Simulation summary

crystal	symmetry	system	method	remark	result
the Σ67 (337)[1-10] symmetric tilt grain boundary in rock-salt MgO	-	-	PBEsol	not checked against measurements	grain boundary energy 2.431 J/m²
Rh(cyclo[C(CH2)CHCHCHCH])(1,3-chd) on the Rh(100) surface	-	chd: 1,3-cyclohexadiene	rev-vdW-DF2	an adsorbate's ring lies on the surface, and has nearly left its metal; some starts fell apart, so it may be short-lived	net Bader charge on the adsorbate -0.23 e; work function change on adsorption (one adsorbate per 1.82 nm²) -0.96 eV; highest harmonic wavenumber of the adsorbate 3097 cm-1
monoclinic ZrO2	P21/c	complex of Ti on the Zr site and C on the O site, charge -1, spin 1/2, on the O site with 4 Zr at a mean 2.21 Å, about C1 symmetry, nucleus: O with 3 Zr at 2.10 to 2.23 Å and 1 Ti at 2.42 Å, 2.66 Å from the atom with the most spin	HSE06	this charge is never the stable one	isotropic ¹⁷O hyperfine coupling a -14.5 MHz; axial ¹⁷O hyperfine coupling b (A∥ = a + 2b) -3.87 MHz; quadrupole coupling eQVzz/h of ¹⁷O -1.10 MHz; field-gradient asymmetry η 0.39; net spin on the atom (in its Voronoi cell) 0.025 electrons; net s spin on the atom (in its PAW sphere) 0.002 electrons
amorphous SiO2 with a surface OH density of 4.1 nm⁻²	-	reaction O-H* + SiH3(NsBu2) → O-SiH3* + HNsBu2 (first ligand exchange; NsBu2 = di-sec-butylamido), 1.45 nm² cell	HSE06-D3(BJ)//r2SCAN+rVV10	r2SCAN+rVV10 missed its lab check on barriers; one patch of a glass that a learned potential made	activation barrier (from an intermediate) 0.12 eV; transition-state energy (relative to the separated reactants) -1.05 eV; reverse barrier (from the adsorbed products) 0.42 eV; overall barrier (largest rise from any state to a later one, desorption included) 0.77 eV
SiH2Cl adsorbed on Si-terminated tetragonal WSi2(112) precovered with 4.0 N(CH3)2 per nm²	-	1.24 nm² cell	rev-vdW-DF2	this method missed its lab check on clean surfaces	formation energy (against SiH4(g), HCl(g) and H2(g)) -1.23 eV; change in adsorption energy from the clean surface (positive if weaker) 0.46 eV
uncovered (110) surface of SnO2 in the rutile structure	-	reaction Sn* + 4 CH3SH(g) → Sn vacancy holding 4 H + Sn(SCH3)4(g) at a top Sn atom (originally bonded to 5 O), 1.29 nm² cell	r2SCAN+rVV10	this method missed its lab check on which materials etch; sensitive to the slab's thickness	overall reaction energy per atom removed -2.19 eV
amorphous In-Ga-Zn oxide (In:Ga:Zn = 2:3:1)	-	O atom (bonded to 1 In and 3 Ga; 2.97 Å from the defect) at an O vacancy holding one H (charge +1; as H on metal; the missing O was bonded to 1 In, 1 Ga and 2 Zn; nearest metals Zn at 1.9 Å, Zn at 2.0 Å, Ga at 2.1 Å, In at 2.4 Å and In at 3.3 Å)	r²SCAN	not checked against measurements; a learned potential made the glass; without the cell's charged background, about 0.2 eV higher per unit of positive charge; with the core hole its sign may differ	initial-state O 1s binding-energy shift (relative to its element's mean in the defect-free film) 0.64 eV; initial-state O 1s binding-energy shift (relative to the same atom without the defect) 0.13 eV
amorphous oxide of Ga and Zn in the atomic ratio 1:5	-	O atom (bonded to 4 Zn; 2.42 Å from the defect) at an O vacancy holding one H (charge -1; as H on metal; the missing O was bonded to 1 Ga and 3 Zn; nearest metals Ga at 1.7 Å, Zn at 1.8 Å, Zn at 2.3 Å, Zn at 2.6 Å and Zn at 3.1 Å)	HSE06 on r2SCAN geometries	such values missed their lab check; a learned potential made the glass; it may ionize in a larger cell; metals trap two of the electrons, and in HSE06 such forms are almost never as stable as charge +1; the sign means little, as η is near 1	quadrupole coupling C_Q of ¹⁷O -1.37 MHz
HfO2 + 12.5 at.% Gd (cation basis), orthorhombic Pbca, antipolar, with 3.12% of O sites empty to balance the dopant charge	-	clamped to the polar phase's (001) plane at 0% biaxial strain, in its own lowest orientation, one quasi-random Hf28Gd4O62 cell	r2SCAN+rVV10	not checked against measurements; 4f levels left out	calculated band gap (counting any defect levels) 4.29 eV
diffusion of the pair of substitutional S and a vacancy on Ni sites along the (011) twin boundary in MnP-type NiSi	-	-	r²SCAN	not checked against measurements	migration barrier (along [01-1]) 2.42 eV
Si2CN4	Aea2	Ba on the Si site	r2SCAN with HSE06 band edges	such peaks were too low in GaN	emission peak if radiative (electron capture at charge -1) 2.62 eV
β-Ga2O3 (C2/m) with Pb on 1.67% of the Ga sites (6.3×10²⁰ cm⁻³)	-	periodic array of neutral dopants, site beside 6 O, at the undoped r2SCAN lattice, site symmetry m, no spin-orbit coupling	TASK on r2SCAN geometries	not checked against measurements; another form is close in energy, and other methods may prefer it	shift of the valence band edge on doping (aligned at the host's cores) -0.004 eV; spectral weight kept by the valence band edge 96 %; share of the valence band edge on Pb 0.2 %; spin splitting of the valence band edge (minority minus majority) 0.016 eV